1. C6H6AgClO4 [Cmcm]: r2SCAN+rVV10 bulk/shear modulus ratio 2.43, longitudinal sound velocity 3.66 km s⁻¹, transverse sound velocity 1.88 km s⁻¹, average sound velocity 2.11 km s⁻¹, Debye temperature (Θ$_{D}$) 293 K, lower limit of lattice thermal conductivity 0.90 W/(m K)